Task: estimate the PBEsol+DMFT result for Ni$_4$Ag$_3$ (No. 139).
Answer: largest persistent d-electron local moment in the paramagnet 0.384 μB, max. d-shell μ$_{inst}$ 1.022 μB and effective mass enhancement 2.646

Q: What does PBEsol+DMFT give for BaCaCoN$_2$ (No. 12)?
A: The largest persistent d-electron local moment in the paramagnet is 1.495 μB, the max. d-shell μ$_{inst}$ is 1.916 μB and the effective mass enhancement is 3.610.

Q: What does PBEsol+DMFT give for orthorhombic YMn₂Ge₂ (Fmmm, no. 69)?
A: The largest persistent d-electron local moment in the paramagnet is 2.238 μB and the max. d-shell μ$_{inst}$ is 2.796 μB.

Q: What does PBEsol+DMFT give for a Cl substitutional on O (Cl$_{\mathrm{O}}$) (2-fold site) in MnHfAs$_2$O$_8$ (No. 119) (1 in 24) (remark: not the ground state)?
A: The largest persistent d-electron local moment in the paramagnet is 4.867 μB and the max. d-shell μ$_{inst}$ is 4.880 μB.

Q: What does PBEsol+DMFT give for a Hf substitutional on Ta (Hf$_{\mathrm{Ta}}$) in TaCo$_5$ (No. 65) (1 in 6)?
A: The largest persistent d-electron local moment in the paramagnet is 0.601 μB and the max. d-shell μ$_{inst}$ is 1.551 μB.

Q: What does PBEsol+DMFT give for the CaPd$_2$Au$_4$(101) surface (No. 139) (4.2 Å film)?
A: The largest persistent d-electron local moment in the paramagnet is 0.020 μB, the max. d-shell μ$_{inst}$ is 0.592 μB and the effective mass enhancement is 1.019.

Q: What does PBEsol+DMFT give for a P substitutional on As (P$_{\mathrm{As}}$) in YFe$_4$As$_2$ (No. 136) (1 in 8)?
A: The largest persistent d-electron local moment in the paramagnet is 1.561 μB and the max. d-shell μ$_{inst}$ is 2.266 μB.

Q: What does PBEsol+DMFT give for MnGe$_2$ (No. 140)?
A: The largest persistent d-electron local moment in the paramagnet is 1.173 μB and the max. d-shell μ$_{inst}$ is 2.202 μB.

Q: What does PBEsol+DMFT give for VAu$_5$ (No. 10)?
A: The largest persistent d-electron local moment in the paramagnet is 3.159 μB and the max. d-shell μ$_{inst}$ is 3.357 μB.

Q: What does PBEsol+DMFT give for a neutral Ti vacancy (V$_{\mathrm{Ti}}$) in TiHf$_2$C$_2$N (No. 156) (24-atom cell)?
A: The largest persistent d-electron local moment in the paramagnet is 0.000 μB and the max. d-shell μ$_{inst}$ is 1.454 μB.

Q: What does PBEsol+DMFT give for CrCo2 (Cmcm)?
A: The largest persistent d-electron local moment in the paramagnet is 0.231 μB, the max. d-shell μ$_{inst}$ is 2.025 μB and the effective mass enhancement is 1.461.

Q: What does PBEsol+DMFT give for the Mn$_5$Co$_6$Si(001) surface (No. 71) (11.9 Å film)?
A: The largest persistent d-electron local moment in the paramagnet is 3.692 μB and the max. d-shell μ$_{inst}$ is 3.823 μB.

Task: estimate the PBEsol+DMFT result for a neutral Zr vacancy (V$_{\mathrm{Zr}}$) in ZrRhAs (No. 216) (24-atom cell).
Answer: largest persistent d-electron local moment in the paramagnet 0.150 μB and max. d-shell μ$_{inst}$ 1.219 μB

Task: estimate the PBEsol+DMFT result for a film with its surfaces parallel to the (110) planes of CrZn$_4$ (about 13 Å thick ({210} on the underlying cubic axes), with Ag for the outermost Zn).
Answer: largest persistent d-electron local moment in the paramagnet 3.872 μB and max. d-shell μ$_{inst}$ 4.008 μB

Q: What does PBEsol+DMFT give for a Sc substitutional on Mo (Sc$_{\mathrm{Mo}}$) in hexagonal molybdenum(IV) telluride (1 in 8)?
A: The largest persistent d-electron local moment in the paramagnet is 0.477 μB and the max. d-shell μ$_{inst}$ is 1.844 μB.

Q: What does PBEsol+DMFT give for ScPd$_{12}$Sn$_3$ (No. 123)?
A: The largest persistent d-electron local moment in the paramagnet is 0.006 μB and the max. d-shell μ$_{inst}$ is 0.656 μB.